Calculated properties

| formula | space group | case | functional | remark | result |
|---|---|---|---|---|---|
| the reaction Zr(CH3)2Cp2* → Zr(cyclo[CCHCHCHCH])(CH3)2(Cp)* + H* on Si-terminated ZrSi2(021) (axes c < a < b) | - | - | rev-vdW-DF2 | a lower path, on which other bonds change too, may exist | C-H distance in the transition state (breaking bond) 1.56 Å; magnitude of the transition state's imaginary frequency (rigid slab) 493 cm-1; net Bader charge on the adsorbate in the transition state -1.01 e; zero-point correction to the forward barrier -0.15 eV |
| SiBr<sub>2</sub>Cl/HfSi(210) (Si termination, lattice parameters b < c < a) | - | - | rev-vdW-DF2 | some starts fell apart, so it may be short-lived | net Bader charge on the adsorbate -0.79 e; work function change on adsorption (one adsorbate per 1.07 nm²) 0.48 eV; highest harmonic wavenumber of the adsorbate 485 cm-1 |
| thermal ALD of Ti<sub>5</sub>Si<sub>3</sub> on Si/Ti-terminated Ti<sub>5</sub>Si<sub>3</sub>(0001) using Ti(CH<sub>3</sub>)Cl<sub>3</sub> and then SiH<sub>2</sub>Cl<sub>2</sub> | - | doses: 10 Pa for 2 s then 100 Pa for 10 s, with 5 s purges | a mean-field microkinetic model on r2SCAN+rVV10//rev-vdW-DF2 (worse than guessing on published processes) | this model missed its lab check; growth from the precursor alone may be false; the model has no sink for the precursor's carbon, so any that stays limits growth; some by-products' volatility is assumed; saturation is unsure, as dense layers rebuild the surface; no growth of Ti5Si3, with solid TiC favoured; that may be false, as this functional puts deposition too far uphill; the outcome rests on a by-product's vapour pressure, which is very unsure | net Si growth per cycle (200 °C) 0.00 atoms/nm²; net Ti growth per cycle (200 °C) 0.00 atoms/nm² |
| amorphous In-Zn oxide (In:Zn = 1:5) | - | O atom (bonded to 3 In and 1 Zn at 1.98 to 2.30 Å), defect-free, quenched sample 4 | LAK on r2SCAN geometries | such values missed their lab check; a learned potential made the glass | quadrupole coupling C_Q of ¹⁷O 3.14 MHz |
| Cu(P(CH3)3)Cp adsorbed on Al-terminated θ-CuAl2(001) precovered with 16.4 H per nm² | - | in-plane cell area 1.83 nm² | rev-vdW-DF2 | may include a further rebuilding of the surface | shortest bond from adsorbate Cu to surface Al 2.42 Å; shortest bond from adsorbate C to surface Al 2.06 Å; Cu-P bond length within the adsorbate 2.30 Å; longest C-P bond length within the adsorbate 1.84 Å; longest Cu-C bond length within the adsorbate 2.33 Å; longest C-C bond length within the adsorbate 1.49 Å |
| bixbyite diindium trioxide | Ia-3, #206 | Mg–W complex (MgIn–WIn), ground-state configuration in each charge state | HSE06 | not checked against measurements | change in formation energy at a hydrostatic volume change of -1.5% (charge +2, Fermi level at the valence band top) -94 meV; change in formation energy at a hydrostatic volume change of +1.5% (charge +2, Fermi level at the valence band top) 82 meV; change in formation energy at -2% biaxial strain in the (001) plane in the most favourable orientation (charge +2, Fermi level at the valence band top) -101 meV; change in formation energy at +2% biaxial strain in the (001) plane in the most favourable orientation (charge +2, Fermi level at the valence band top) 134 meV; change in formation energy at -1% strain under uniaxial stress along [110] in the most favourable orientation (charge +2, Fermi level at the valence band top) -19 meV; change in formation energy at +1% strain under uniaxial stress along [110] in the most favourable orientation (charge +2, Fermi level at the valence band top) 12 meV |
| MgZn7Se8 | F-43m | La on Zn's site, an ordered alloy, on the 4b site with 4 Se neighbours at a mean 2.47 Å | DD-RSH-CAM | this method missed its lab check | highest stable charge 1 e; lowest stable charge 0.00 e |
| gas-phase dissociative ionization e⁻ + PtHMe(cod) → PtHMe⁺ + cod + 2 e⁻ | - | cod: 1,5-cyclooctadiene | B2GP-PLYP-D3(BJ)//ωB97X-D3(BJ) | not checked against measurements | thermochemical threshold energy at 0 K 11.54 eV |
| O vacancy near the amorphous SiO<sub>2</sub>/β-Ga<sub>2</sub>O<sub>3</sub>(010) interface | - | interface 1, depth 5.8 Å into a-SiO<sub>2</sub>, 2 silicon neighbors | r2SCAN | one site in one model; a metastable level in HSE06; the same calculation in HSE06 missed its lab check | transition level above valence band of β-Ga2O3 (+1/0) 0.94 eV |
| hydroxylated m-HfO<sub>2</sub>(-111) with 2.3 terminal OH, 2.3 bridging OH and 2.3 H<sub>2</sub>O per nm² | - | F atom (bonded to Mo; accepting an H bond from O) of intact adsorbed MoF6, adsorption density 0.76 nm⁻² | PBEsol ΔSCF on r2SCAN+rVV10 geometries | not checked against measurements; a bond of the surface opens; less sure, as electrons probably drifted into a level that the hole pulls down | core-level F 1s binding-energy shift (relative to F bonded to Mo in gaseous MoF6) -2.99 eV |
| the reaction CO* → C* + O* on Si-terminated NbSi2(10-12) precovered with 13.7 Si per nm² | - | 1.53 nm² cell | harmonic transition-state theory on r2SCAN+rVV10//rev-vdW-DF2 | the same calculation in rev-vdW-DF2 missed its lab check on clean surfaces' barriers; the surface itself rearranges; the layer has a lower arrangement that the search missed | log10 of the forward rate constant in s⁻¹ (200 °C) 3.8; log10 of the forward rate constant in s⁻¹ (300 °C) 5.5; log10 of the forward rate constant in s⁻¹ (400 °C) 6.6 |
| slab model of the monoclinic HfO<sub>2</sub> (001) surface (P21/c, free-standing, 6 cation layers) | - | (2×1) surface supercell, unpassivated, 1 Be_Hf + 1 V_O per 53 Å², dopants in the central layers | r2SCAN on r2SCAN+rVV10 geometries | not checked against measurements; the doped film is only metastable | solution energy (taking up wurtzite BeO and giving off monoclinic HfO2) 2.820 eV per Be; magnitude of the change on doping in the vacuum-level step 0.97 eV |
| monoclinic Ga2O3 | - | Tc dopant on a Ga site, charge +3, spin 1/2, on the Ga site with 4 O at a mean 1.84 Å, about Cs symmetry, nucleus: Ga with 4 O at 1.81 to 1.97 Å, 3.16 Å from the atom with the most spin, mean of 2 alike | HSE06 | - | quadrupole coupling eQVzz/h of ⁶⁹Ga 54.6 MHz; field-gradient asymmetry η 0.40; net spin on the atom (in its Voronoi cell) 0.006 electrons; net s spin on the atom (in its PAW sphere) 0.002 electrons; net p spin on the atom (in its PAW sphere) 0.005 electrons; net d spin on the atom (in its PAW sphere) 0.002 electrons |
| the aqueous cleavage of the Ge-Si bond of GeH2F-SiH3 (a cluster model of SiGe) by HF2⁻ | - | 3 further explicit waters, etchant at 1 mol/L, an alternative to the lowest path found, direct path with no adduct | PBE0-D3(BJ)/SMD//B3LYP-D4 | this method missed its lab check; ωB97M-V's barriers for Ge and SiGe are far above those from measured etch rates | Gibbs energy barrier at 25 °C (largest rise from the reactants or any minimum reached first) 152.3 kJ/mol |
| amorphous indium gallium zinc oxide with an atomic ratio of In:Ga:Zn = 1:3:6 | - | Zn atom (with a share of the trapped electrons; neighbours O at 1.99, 2.13 and 2.15 Å; H at 2.20 Å; nearest metal Zn at 2.53 Å; 1.63 Å from the defect) at an O vacancy holding one H (charge -1; as H on metal; the missing O was bonded to 1 In, 1 Ga and 2 Zn; nearest metals Zn at 1.6 Å, Zn at 1.8 Å, Ga at 2.2 Å, In at 2.3 Å and Zn at 2.6 Å) | LAK on r2SCAN geometries | such values missed their lab check; a learned potential made the glass; it may ionize in a larger cell; metals trap two of the electrons, and in HSE06 such forms are almost never as stable as charge +1; the sign means little, as η is near 1 | quadrupole coupling C_Q of ⁶⁷Zn 22.5 MHz; field-gradient asymmetry η 0.92 |
| amorphous Al<sub>2</sub>O<sub>3</sub> layer between (110)-oriented molybdenum electrodes with an additional 6.2 oxygen atoms per square nanometre | - | Si on Mo's site (0.3 Å into the electrode from the electrode's outer plane; nearest its centre are Si at 0.0 Å, Mo at 2.5 Å and Mo at 2.6 Å) in a stack | PBEsol on r2SCAN geometries | atoms' shifts narrowly missed their lab check; one small model of the interface; the stack has a lower, rebuilt form | initial-state Mo 3d binding-energy shift caused by the defect (one atom 3.4 Å from the defect's centre) -0.04 eV; initial-state O 1s binding-energy shift caused by the defect (one atom 3.7 Å from the defect's centre) -0.25 eV; initial-state O 1s binding-energy shift caused by the defect (one atom 3.9 Å from the defect's centre) 0.05 eV; initial-state Al 2p binding-energy shift caused by the defect (one atom 3.9 Å from the defect's centre) -0.32 eV |
| gas-phase silylation WH2Cp2 + SiHCl3 → WH(SiCl3)Cp2 + H2 | - | - | r2SCAN-D4//ωB97X-D3(BJ) | not checked against measurements | activation enthalpy at 298 K (from separated reactants, singlet path) 149.4 kJ/mol |
| the reaction RuH2(PF3)4* → RuH2(PF3)3* + PF3* on Al-terminated RuAl(100) precovered with 14.9 Al per nm² | - | 1.61 nm² cell | RPBE//rev-vdW-DF2 | the layer is metastable | energy of the transition state relative to the gas-phase reactant 1.11 eV |
| hydrogen-terminated silicon (110) with one Si-H bond per top-layer atom | - | etch step (*Si)Si(OH)3 + H2O(g) + H2O(g) → *SiH + H2O(g) + Si(OH)4(g) (H2O breaking the last Si-Si back bond, with a second H2O as the proton's relay; once the site has reacted with 2 H2O), simulation cell of 1.25 nm² | r2SCAN+rVV10 | the relay never takes the proton | zero-point correction to the activation barrier (from the adsorbed state) 0.00 eV; zero-point correction to the transition-state energy (relative to the separated reactants) 0.20 eV |
| S_1 on Rh(111) | - | - | r2SCAN+rVV10 | not checked against measurements; the slab's magnetism may be an artefact | adsorption energy from the free atom (negative if bound) -5.705 eV |
| zinc-blende SiGe | F-43m | B on Ge's site next to Sb on Si's site, an ordered alloy, charge 0, C3v symmetry, local vibrational mode: the 2nd highest of 3 | r2SCAN | - | isotope shift of the harmonic wavenumber (¹⁰B in place of ¹¹B at the defect's B) 21.0 cm-1 |
| amorphous Si<sub>3</sub>N<sub>4</sub> surface with 4.3 F/nm² and 4.3 NH/nm² | - | etch step (*N)2(*NH)SiF + HF(g) + NH3(g) → (*N)(*NH)SiF2 + *NH + NH3(g) (HF breaking the Si-N back bond (to *N), with NH3 as the proton's relay), at the Si atom initially bonded to one F (1.59 Å) and three N (1.69, 1.80, 1.84 Å), 1.84 Å bond cleaved, 1.16 nm² surface cell | HSE06-D3(BJ)//r2SCAN+rVV10 | one patch of a glass that a learned potential made; one site of one small amorphous model; the surface is metastable, as it has a lower form | calculated gap of the thin slab with its surface states (before the step) 4.97 eV; highest occupied level of the slab (before the step, relative to vacuum) -6.93 eV; lowest unoccupied level of the slab (before the step, relative to vacuum) -1.96 eV |
| amorphous Ga-Zn oxide (Ga:Zn = 5:1) | - | Ga atom (bonded to 4 O; 3.52 Å from the defect) at an O vacancy (charge 0; the missing O was bonded to 3 Ga; nearest metals Ga at 1.6 Å, Ga at 1.7 Å, Ga at 2.1 Å, Zn at 2.8 Å and Ga at 3.0 Å) | r2SCAN | such values missed their lab check; a learned potential made the glass | quadrupole coupling C_Q of ⁷¹Ga -11.9 MHz; field-gradient asymmetry η 0.61 |
| MoC | P-6m2 | Ta migration by the vacancy mechanism, on Mo's site, paired with a vacancy of Mo | optB86b-vdW on r2SCAN geometries | the same calculation in r2SCAN missed its lab check | activation energy of diffusion at a fixed vacancy concentration 2.90 eV |